compound & case & theory & remark & highest temperature of the ALD window (scanned from 50 to 400 °C) [°C] \\
\hline
thermal ALD of Rh on Rh(111) from Rh(cod)Cp, then O2 & doses: 10 Pa for 2 s then 100 Pa for 10 s, with 5 s purges, cod: 1,5-cyclooctadiene & a mean-field microkinetic model on r2SCAN+rVV10//rev-vdW-DF2 (worse than guessing on published processes) & this model missed its lab check; the model has no sink for the precursor's carbon, so any that stays limits growth; no sign that the precursor is stable; the slab's lower magnetic state isn't used & 400 \\
AB-type thermal ALD of Ru on Ru(10-15) (A = Ru(Et)(Cp)(CO)2, B = O2) & doses: 10 Pa for 2 s then 100 Pa for 10 s, with 5 s purges & a mean-field microkinetic model on r2SCAN+rVV10//rev-vdW-DF2 (worse than guessing on published processes) & this model missed its lab check; every site acts as a step edge in the model; the precursor already loosens a ligand as it lands; the model has no sink for the precursor's carbon, so any that stays limits growth; no sign that the precursor is stable; saturation is unsure, as dense layers rebuild the surface & 400 \\